* LaAlS3 in Pna21: r²SCAN with spin–orbit coupling valence spin splitting 6 meV, conduction spin splitting 3 meV
* Li2DyErS4 in P2/m: r²SCAN shifted to the HSE06 gap (remark: 4f levels left out) onset of direct absorption at 1 per μm 3.89 eV, calculated onset above band gap 1.01 eV, onset of direct absorption at 10 per μm 3.95 eV, direct absorption at 589 nm 0.00 per μm, efficiency of an ideal solar cell 0.5 μm thick by direct absorption 0.2 %
* AuP2 in Cmmm: r²SCAN (remark: metallic, and in good metals electrons carry most of the heat) bulk over shear modulus 4.11, longitudinal sound speed 4.10 km/s, transverse sound speed 1.76 km/s, mean sound speed 1.99 km/s, Debye temperature 221 K, minimum lattice thermal conductivity 0.59 W/(m K)
* BaCa2SbP in P4mm: r²SCAN+rVV10 bulk modulus 29 GPa
* ScRu3Sn2 in P-3m1: r²SCAN states at Fermi level with spin-orbit coupling 0.30 per eV per atom
* C11H8HgI3N3O in C2/m: r²SCAN+rVV10 energy above hull 258 meV/atom, cohesive energy 4.73 eV/atom, density 3.31 g/cm³, formation energy with spin-orbit coupling -0.067 eV/atom
* Rb2ZnNp2S6 in C2/m: r²SCAN+rVV10 shifted to the HSE06 gap refractive index at 589 nm (nearly perpendicular to the ab plane) 2.13, refractive index at 589 nm (at 31° from b) 2.42, refractive index at 589 nm (at 31° from a) 2.49
* Y2Pt3AuGa4 in P-4m2: r²SCAN unscreened plasma energy of free electrons 4.92 eV, least unscreened plasma energy over polarisations 2.91 eV, lowest plasmon 14.61 eV, plasmonic quality −ε1/ε2 at 633 nm 0.64, sunlight absorbed by an opaque piece 35 %, daylight through a 10 nm film 38 %
* TiPt6Sb in P4/mmm: r²SCAN interband ε2 (3 eV) 24, interband ε2 (5 eV) 7.8
* Cu2InTeS2 in Cc: r²SCAN states at the Fermi level 0.50 per eV per atom
* Zn4In in Cmcm: r²SCAN interband ε2 (3 eV) 6.3, interband ε2 (5 eV) 1.3
* Mg3Au4 in R-3: r²SCAN electrons per atom (filled shells, Au 5d) 9.8, band centre from the Fermi level (filled shells, Au 5d) -4.92 eV
* YInSi in Cmcm: r²SCAN absorption of a small sphere in water (400 to 700 nm) 17 μm²/μm³, absorption of a small sphere in water (700 to 1350 nm) 5.2 μm²/μm³
* MnSe in Amm2: r²SCAN mean Bader charge (Mn) 1.10 e, mean Bader charge (Se) -1.10 e
* TeS7Br2 in Pnma: r²SCAN+rVV10 field gradient Vzz (Te) 35.5 ×10²¹ V/m², field gradient's asymmetry (Te) 0.81
* BaCuCrS3 in Cmcm: r²SCAN electrons per atom (filled shells, S 3p) 5.0, band centre from the valence band top (filled shells, S 3p) -3.47 eV
* La2NbO5 in Pnma: r²SCAN electrons per atom (filled shells, O 2p) 4.8, band centre from the Fermi level (filled shells, O 2p) -5.38 eV
* Sr3Ca4Sn4 in Immm: r²SCAN field gradient Vzz (Ca) -1.37 ×10²¹ V/m², field gradient's asymmetry (Ca) 0.91, quadrupole coupling size (Ca) 1.35 MHz, highest NQR line (Ca) 0.264 MHz
* SrLaAuTeSe2 in Cmcm: r²SCAN with spin–orbit coupling valence spin splitting 0.00 meV, valence spin splitting coefficient α 0.00 eV Å, conduction spin splitting 0.00 meV, conduction spin splitting coefficient α 0.00 eV Å
* Na2TlBiCl6 in R3: r²SCAN+rVV10 distance to the next valence band 0.52 eV
* Ba2Rh5Ga4 in Fmmm: r²SCAN electrons per atom (filled shells, Ga 4p) 2.1, band centre from the Fermi level (filled shells, Ga 4p) -2.76 eV
* In2GaF8 in C2/m: r²SCAN sunlight absorbed by an opaque piece 54 %, daylight through a 10 nm film 99 %, width of hyperbolic range 0.26 eV, mean interband ε2 from 800 to 2500 nm 3.9
* NiIr2Zn8 in Immm: r²SCAN plasma frequency 4.76 eV, rms Fermi velocity 6.40 ×10⁵ m/s, resistivity times mean free path 14.8 ×10⁻¹⁶ Ω m², lowest plasma frequency 3.11 eV, highest plasma frequency 6.29 eV, resistivity times mean free path along best axis 8.72 ×10⁻¹⁶ Ω m²
* LaYAg3 in Cmcm: r²SCAN nearest neighbours (Ag–Ag) 2.74 Å, nearest neighbours (Y–Ag) 3.05 Å, nearest neighbours (La–Ag) 3.29 Å
* Y8BSe4S3 in R-3m: r²SCAN interband ε2 (0.5 eV) 55, interband ε2 (0.75 eV) 22, interband ε2 (1 eV) 11, interband ε2 (1.25 eV) 9.7, interband ε2 (1.5 eV) 9.6, interband ε2 (2 eV) 5.4
* Sr2FeAlO5 in Cmc21: r²SCAN+U electron density of states mass 5.9 m_e, effective density of conduction states at 300 K 3.6e+20 per cm³, distance to the next conduction band of its spin 0.00 eV, hole mass 4.5 m_e, hole density of states mass 6.3 m_e, effective density of valence states at 300 K 4e+20 per cm³
* La3CoNi in C2/m: r²SCAN site moments (Co) 0.19 μB, site moments (Ni) 0.04 μB
* SiBr4 in P21/c: r²SCAN+rVV10 electron mass (at 3° from [101]) 0.77 m_e, electron mass (along b) 1.1 m_e, electron mass (at 2° from [10−1]) 1.2 m_e
* CaZnP2O7 in P21/c: r²SCAN quadrupole coupling size (Zn) 16.7 MHz, highest NQR line (Zn) 4.74 MHz
* Sr3AgSn2 in Pnma: r²SCAN field gradient Vzz (Ag) 16.4 ×10²¹ V/m², field gradient's asymmetry (Ag) 0.12
* KBiCd2F8 in Pmmm: r²SCAN electron density of states mass 1.0 m_e, effective density of conduction states at 300 K 2.5e+19 per cm³, distance to the next conduction band 1.05 eV, hole mass 3.3 m_e, hole density of states mass 5.4 m_e, effective density of valence states at 300 K 3.2e+20 per cm³
* LaAu5Ga2Sn in P4/mmm: r²SCAN bulk modulus 99 GPa